First-principles data

PBEsol on HSE06 geometries gives the nitrogen-vacancy pair (NC–VC) in 3C-SiC (space group F-43m) (3C polytype, charge 0, spin 1/2, about Cs symmetry, nucleus: C with 4 Si at 1.87 to 2.02 Å, 3.43 Å from the atom with the most spin, mean of 2 alike) an isotropic ¹³C hyperfine coupling a of 42.3 MHz, an axial ¹³C hyperfine coupling b (A∥ = a + 2b) of 3.65 MHz and a net spin on the atom (in its Voronoi cell) of 0.042 electrons.
hybrid DFT (HSE06) gives substitutional fluorine (FC) in diamond (C) (charge 0, spin 3/2, about C3v symmetry, nucleus: C with 4 C at 1.54 to 1.55 Å, 2.52 Å from the atom with the most spin, mean of 3 alike) (remark: a state with opposed spins is lower; not HSE06's ground state) an isotropic ¹³C hyperfine coupling a of 7.59 MHz, an axial ¹³C hyperfine coupling b (A∥ = a + 2b) of -0.48 MHz, a net spin on the atom (in its Voronoi cell) of 0.021 electrons, a net s spin on the atom (in its PAW sphere) of 0.003 electrons and a net p spin on the atom (in its PAW sphere) of 0.013 electrons.
hybrid DFT (HSE06) gives the carbon interstitial (C_i) in baddeleyite-type HfO2 (charge +3, spin 1/2, about C1 symmetry, nucleus: C with 3 O at 1.35 to 1.39 Å and 3 Hf at 2.62 to 2.74 Å, part of the defect and with the most spin) (remark: this charge is never the stable one) an isotropic ¹³C hyperfine coupling a of 463 MHz, an axial ¹³C hyperfine coupling b (A∥ = a + 2b) of 63.3 MHz, a net spin on the atom (in its Voronoi cell) of 0.601 electrons, a net s spin on the atom (in its PAW sphere) of 0.070 electrons and a net p spin on the atom (in its PAW sphere) of 0.311 electrons.